DFT results

compound; system; theory; remark; Sb 3d BE shift with respect to SbH3 vapour (energy zero: Si0.75Ge0.25 valence band maximum for the solid, vacuum level for the vapour) [eV]
Si0.75Ge0.25(001) channel strained to Si with HfO2/SiO2 as gate dielectric; "added Sb atom (bonded to 1 O at 1.96 Å and 2 Ge at 2.63 Å; at the Si0.75Ge0.25/SiO2 interface at the channel's lower face) at a Si dangling bond (backed by two Ge and one O) with Sb in place of the Si (charge 0; at the Si0.75Ge0.25/SiO2 interface at the channel's lower face) in a stack"; HSE06 ΔSCF; "atoms' shifts narrowly missed their lab check; one small model of the interface; the alloy is an ordered stand-in"; -7.01